* SrGa12O19 (P63mc): r²SCAN average Sr Bader charge 1.67 e, average Ga Bader charge 1.99 e, average O Bader charge -1.34 e
* ZrReSi2 (Pbam): r²SCAN DOS at E_F with SOC 0.50 per eV per atom
* C24H16F4N2O4 (P-1): r²SCAN+rVV10 shifted to the HSE06 gap n (λ = 589 nm, E at 40° to c) 1.49, RI at 589 nm (vibration direction 22° from a) 1.94, n (λ = 589 nm, E at 31° to b) 2.04
* WMoTe2Se2 (P-6m2): r²SCAN+rVV10 compression modulus 46 GPa
* AgSe3 (I4/mmm): r²SCAN absorption cross section per unit volume of a small sphere in water from 400 to 700 nm 14 μm²/μm³, absorption cross section per unit volume of a small sphere in water from 700 to 1350 nm 0.74 μm²/μm³
* Ti3Rh5 (Pbam): r²SCAN average Ti Bader charge 1.52 e, average Rh Bader charge -0.91 e
* C4H10BN3 (P21/c): r²SCAN+rVV10 avg. Bader vol. (C) 9.1 Å3, avg. Bader vol. (H) 7.4 Å3, avg. Bader vol. (B) 3.2 Å3, avg. Bader vol. (N) 12.5 Å3
* RbMnTiSe3 (P21/m): r²SCAN (remark: With all its spins parallel, the crystal lies 56 meV per spin above this order in r2SCAN+rVV10, which is far less than in the model. So its spins don't follow the model, and none of these values can be relied on) average spin moment m_s per Mn site including the moments it induces 4.53 μB, average spin moment m_s per Ti site including the moments it induces 0.81 μB
* Ce4N2Te2Se (C2/m): r²SCAN+rVV10 plasma energy 0.83 eV, rms band velocity at the Fermi level 0.84 ×10⁵ m/s, resistivity–mean free path product (ρλ) 94.0 ×10⁻¹⁶ Ω m², minimum plasma energy ħω_p 0.36 eV, maximum plasma energy ħω_p 1.25 eV, product of resistivity and electron mean free path along the most favourable axis 54.8 ×10⁻¹⁶ Ω m²
* Hg2SICl (C2/m): r²SCAN with spin–orbit coupling hole-band spin splitting 0.00 meV, VB spin-splitting coefficient α 0.00 eV Å, CB spin splitting 0.00 meV, conduction band spin splitting parameter α_c 0.00 eV Å
* CoPt2Cu (Cmmm): r²SCAN DOS at E_F with SOC 0.61 per eV per atom, cohesive energy including spin-orbit coupling 4.83 eV atom⁻¹
* Rb2CrU2S6 (C2/m): r²SCAN+rVV10 Cr-projected spin moment magnitude from a calculation with spin-orbit coupling 3.36 μB, U-projected spin moment magnitude from a calculation with spin-orbit coupling 1.86 μB, net spin moment with SOC 7.77 μB per formula unit
* Cs2WOF5 (I4mm): r²SCAN+U m_e* 9.30 m_e
* WGeAs (C2/m): r²SCAN theoretical electronic band gap E_g with SOC included 0.00 eV
* CsTl2NbS4 (I-42m): r²SCAN r2SCAN band gap without spin-orbit coupling 2.67 eV
* Rb3LiPa2S6 (C2/m): r²SCAN+rVV10 shifted to the HSE06 gap n(0) 2.09, high-frequency dielectric constant 4.36, refractive index at a wavelength of 589 nm 2.21, double refraction at long wavelengths 0.088, refractive-index anisotropy at 589 nm 0.110, direct absorption onset at α = 1 μm⁻¹ 2.21 eV
* DyOsB4 (Pbam): r²SCAN ε_2 at 0.5 eV excluding the intraband (Drude) term 34, ε_2 at 0.75 eV excluding the intraband (Drude) term 23, ε_2 at 1 eV excluding the intraband (Drude) term 18, ε_2 at 1.25 eV excluding the intraband (Drude) term 17, ε_2 at 1.5 eV excluding the intraband (Drude) term 14, ε_2 at 2 eV excluding the intraband (Drude) term 11
* Mg2RhAg2 (Cmmm): r²SCAN EFG tensor eigenvalue V_zz for Mg 0.72 ×10²¹ V/m², asymmetry parameter of the electric field gradient at Mg 0.00, abs(C_Q) for Mg 3.48 MHz, highest-frequency Mg NQR line 1.04 MHz, EFG tensor eigenvalue V_zz for Rh 4.62 ×10²¹ V/m², asymmetry parameter of the electric field gradient at Rh 0.50
* La2Ni4Zn5 (Fmmm): r²SCAN unscreened Drude plasma energy 3.07 eV, minimum Drude plasma frequency over polarization directions 2.92 eV, lowest-energy plasmon 12.16 eV, plasmonic FOM (−Re ε/Im ε) at 633 nm 0.20, solar absorptance α_s (opaque) 40 %, daylight transmittance of a 10 nm film 28 %
* KPu2Cl7 (Cmmm): r²SCAN+U first-neighbor distance r(Pu–Cl) 2.72 angstrom, first-neighbor distance r(K–Cl) 3.70 angstrom
* ScRu2Sn (P4/mmm): r²SCAN EFG tensor eigenvalue V_zz for Sc -0.28 ×10²¹ V/m², asymmetry parameter of the electric field gradient at Sc 0.00, abs(C_Q) for Sc 1.49 MHz, highest-frequency Sc NQR line 0.320 MHz, EFG tensor eigenvalue V_zz for Ru -3.27 ×10²¹ V/m², asymmetry parameter of the electric field gradient at Ru 0.76
* Sr2TaWO6 (Fm-3m): r²SCAN+U shifted to the HSE06 gap n(0) 2.52, high-frequency dielectric constant 6.35, refractive index at a wavelength of 589 nm 4.50, direct absorption onset at α = 1 μm⁻¹ 2.02 eV, theoretical absorption onset relative to the band gap 1.47 eV, direct absorption onset at α = 10 μm⁻¹ 2.12 eV
* BiPd2F11 (I4/mcm): r²SCAN m_e* 0.64 m_e
* Li2PaCoH8 (P2/m): r²SCAN abs(C_Q) for Co 49.6 MHz, highest-frequency Co NQR line 10.6 MHz